Computed values

With r²SCAN on r²SCAN+rVV10 geometries, we obtain for one HF molecule in non-crystalline GeS2 (energetically preferred site in one glass model, centered 3.19 Å from the nearest atom of the unperturbed network, closest approach H–S at 2.21 Å) (remark: not checked against measurements; a learned potential made the glass) a gas insertion energy E_ins (w.r.t. the free gas, negative for binding) of -0.36 eV.
With r²SCAN on r²SCAN+rVV10 geometries, we obtain for one Kr atom in non-crystalline Ta2O5 (energetically preferred site in one glass model, centered 3.22 Å from the nearest atom of the unperturbed network, closest approach Kr–O at 3.25 Å) (remark: not checked against measurements; a learned potential made the glass) a gas insertion energy E_ins (w.r.t. the free gas, negative for binding) of -0.01 eV.
Calculations on the V_Ir–Br complex in cubic AlIr [Pm-3m] (Br coordination: 8 Al + 5 Ir, incl. E_f of the Ir vacancy, μ_Br from Br2(g), μ_Ir from elemental Ir) with r²SCAN (remark: not checked against measurements; the real crystal is probably full of vacancies, unlike this ideal one) yield an E_sol (no ZPE) of 6.41 eV and a dissolution energy including zero-point vibrational energy of 6.42 eV.
With RPBE on r²SCAN geometries, we obtain for Ti_Rh in cubic RhAl (rhodium aluminide) [Pm-3m] (rich limits from the elemental reference phases or the onset of spontaneous vacancy formation, neglecting secondary compound phases) (remark: not checked against measurements) a heat of solution of bulk titanium at the Rh-rich limit of 1.98 eV and a heat of solution of bulk titanium at the Al-rich limit of 0.39 eV.
With r²SCAN+rVV10 on rescaled r²SCAN geometries, we obtain for the V_Mo–Br complex in cubic Mo3Si (trimolybdenum silicide) [Pm-3n] (Br adjacent to 6 Mo and 3 Si, including the cost of creating the Mo vacancy, relative to gas-phase Br2 and pure molybdenum) (remark: not checked against measurements) an E_sol (no ZPE) of 4.87 eV and a ZPE-corrected solution energy (ZPE from r2SCAN) of 4.89 eV.
Calculations on Fe_i in tetragonal Ta4N3 [I4/mmm] (ordered-vacancy NaCl-type structure) with r²SCAN (remark: not checked against measurements; the ideal crystal is unstable in this method) yield a heat of solution of Fe from bulk iron of 4.14 eV.
With HSE06 on r²SCAN geometries, we obtain for an extra Ag atom in OSG (SiCOH) with a CH3:Si ratio of 1:3 (+1 charge state, Fermi level at the middle of the gap, averaged over supercells using the most stable site in each) (remark: not checked against measurements; the glass is a bond-switching model) an insertion energy relative to an isolated Ag atom of -0.67 eV.
With optB86b-vdW on r²SCAN geometries, we obtain for Y_Al in cubic NiAl (nickel monoaluminide) [Pm-3m] (rich limits from the elemental reference phases or the onset of spontaneous vacancy formation, neglecting secondary compound phases) (remark: not checked against measurements) a heat of solution of bulk yttrium at the Ni-rich limit of 0.52 eV and a heat of solution of bulk yttrium at the Al-rich limit of 1.59 eV.
Calculations on Re_i in amorphous MoN (relaxed from the largest voids, site-averaged) with r²SCAN (remark: not checked against measurements; a learned potential made the glass; the glass settled further at some sites) yield an insertion energy relative to bulk Re of 1.10 eV.
With PBEsol on r²SCAN geometries, we obtain for an extra Ni atom in organosilicate glass (SiCOH) with CH2 as a quarter of its bridges (charge -1, Fermi level at mid-gap, mean over cells' lowest sites) (remark: not checked against measurements; the glass is a bond-switching model) an insertion energy relative to bulk Ni of 4.58 eV and an insertion energy relative to an isolated Ni atom of -0.88 eV.
Calculations on Pt_Mo in orthorhombic Mo2C (dimolybdenum carbide) [Pbcn] (rich limits from the elemental reference phases or the onset of spontaneous vacancy formation, neglecting secondary compound phases) with optB86b-vdW on r²SCAN geometries (remark: not checked against measurements) yield a heat of solution of bulk platinum at the Mo-rich limit of 1.59 eV and a heat of solution of bulk platinum at the C-rich limit of 1.31 eV.
Calculations on Cr_Ti in orthorhombic TiSi (titanium monosilicide) [Pnma] (rich limits from the elemental reference phases or the onset of spontaneous vacancy formation, neglecting secondary compound phases) with r²SCAN (remark: not checked against measurements) yield a heat of solution of bulk chromium at the Ti-rich limit of 1.87 eV and a heat of solution of bulk chromium at the Si-rich limit of 0.26 eV.
With r²SCAN, we obtain for the V_Zr–F complex in orthorhombic ZrSi2 (zirconium disilicide) [Cmcm] (1 Si around F, host Si atoms off their lattice positions, vacancy creation counted, references F2 gas and pure Zr) (remark: not checked against measurements) an E_sol (no ZPE) of 1.49 eV and a dissolution energy including zero-point vibrational energy of 1.52 eV.
Calculations on Ag_Nb in tetragonal Nb4N3 [I4/mmm] (lowest-energy inequivalent site) with r²SCAN (remark: not checked against measurements) yield a dissolution energy of Ag with elemental bulk Ag and Nb as reference states of 3.33 eV.
Calculations on a potassium-on-titanium substitution in TiSi$_{2}$ [Fddd, no. 70] with RPBE on r²SCAN geometries (remark: not checked against measurements) yield a dissolution energy of K with elemental bulk K and Ti as reference states of 7.42 eV.
With rev-vdW-DF2 on r²SCAN+rVV10 geometries, we obtain for one Ar atom in non-crystalline MgAl2O4 (energetically preferred site in one glass model, centered 2.15 Å from the nearest atom of the unperturbed network, closest approach Ar–O at 2.59 Å) (remark: not checked against measurements; a learned potential made the glass; bonds of the glass change) a gas insertion energy E_ins (w.r.t. the free gas, negative for binding) of 2.09 eV.